Simulation summary

surface of amorphous InGaZnO4, initially bare, where 7.7 O per nm² are each replaced by 2 F, recoil ejection of In from the surface, kick along the outward normal to the In atom, which has 2 In-O and 4 In-F bonds to the surface and lies 1.78 Å below the highest atom, 1.16 nm² cell at 0 K | r2SCAN molecular dynamics (remark: not checked against measurements; may be off, as the trajectory didn't conserve energy well; it passes close to another atom; a learned potential made the glass) | threshold recoil energy (at which the In leaves as InF3): 8.49 eV
Nb_3 cluster adsorbed on a freestanding MoS2 monolayer with a top-side S vacancy concentration of 1/16, unreacted with the surface | rev-vdW-DF2 (remark: the same calculation in r2SCAN+rVV10 missed its lab check; rests on an intact structure that is metastable against reacting with the surface; the flat form isn't level) | energy of the heaped or upright form less the flat-lying form: 0.50 eV
Ag/W(110) (single adatom, 3% biaxial compression) | transition-state theory on r2SCAN+rVV10 (remark: not checked against measurements) | rate per path of hopping in the easiest direction (25 °C): 2.3e+08 s⁻¹ | rate per path of hopping in the easiest direction (100 °C): 1.2e+09 s⁻¹ | rate per path of hopping in the easiest direction (250 °C): 7.1e+09 s⁻¹ | rate per path of hopping in the easiest direction (400 °C): 1.9e+10 s⁻¹
splitting of surface-bound HCOOH into surface-bound CHOH and one oxygen adatom on rhodium (111) precovered with methylcyclopentadienyl at an areal density of 1.9 nm⁻², 1.57 nm² cell | r2SCAN+rVV10//rev-vdW-DF2 (remark: the same calculation in rev-vdW-DF2 missed its lab check on clean surfaces' barriers; the slab's lower magnetic state isn't used; the clean surface's cell may differ in width) | energy of the transition state less that on the clean surface, both relative to the gas: 0.03 eV
gaseous CFBr, name: bromofluoromethylene | binary-encounter-Bethe (BEB) theory on G0W0 levels//ωB97X-D3(BJ) (remark: this method missed its lab check) | peak total electron-impact ionization cross section: 6.85 Å²
HfO2 (Pca21), Ta on Hf's site next to Zr on Hf's site, charge 0, spin 1/2, about C1 symmetry, nucleus: Zr with 7 O at 2.04 to 2.28 Å, part of the defect, 3.77 Å from the atom with the most spin | r2SCAN on HSE06 geometries (remark: hardly checked against measurements for such a metal; the isotropic part is numerically unsure by about 3 MHz; the electron may be partly the host's own; the isotropic part lacks core polarization; in a test radical the isotropic part was over 25% off the all-electron value) | isotropic ⁹¹Zr hyperfine coupling a: 6.77 MHz
isolated slab with 6 metal-atom layers built from bulk P21/c ZrO2 in the (-111) orientation, bare, doped with 1 N for O and 1 F for O per 44 Å² cell, dopants in the outermost cation layer | r2SCAN+rVV10 (remark: not checked against measurements) | mean number of cations bound to N: 4 | mean bond length of N: 2.130 Å | mean Bader charge of N: -1.68 e | mean number of cations bound to F: 2 | mean bond length of F: 2.180 Å | mean Bader charge of F: -0.79 e
cobalt metal (Fm-3m, #225), freestanding nanowire (growth direction [110], diameter 1.27 nm), 30 atoms per repeat | DFT (PBEsol) | largest atomic magnetic moment: 1.80 μB | lowest atomic magnetic moment (negative if opposed to the largest): 1.55 μB | net sum of the atomic magnetic moments (per 30-atom cell): 50.28 μB